r²SCAN predicts that Sc4P2SeS (I-4m2, No. 119) has a plasma frequency ω_p of 4.41 eV, a root-mean-square Fermi velocity of 6.16 ×10⁵ m/s, a ρλ of 16.3 ×10⁻¹⁶ Ω m², an ω_p,min of 3.50 eV, a maximum Drude plasma frequency of 4.80 eV and a product of bulk resistivity and mean free path (ρ_0λ) along the optimal axis of 14.1 ×10⁻¹⁶ Ω m².
r2SCAN+rVV10 predicts that Cs2PdAuBr6 (I4/mmm) has a plasma frequency ω_p of 3.30 eV, a root-mean-square Fermi velocity of 9.03 ×10⁵ m/s, a ρλ of 42.1 ×10⁻¹⁶ Ω m², an ω_p,min of 1.55 eV, a maximum Drude plasma frequency of 3.89 eV and a product of bulk resistivity and mean free path (ρ_0λ) along the optimal axis of 30.7 ×10⁻¹⁶ Ω m².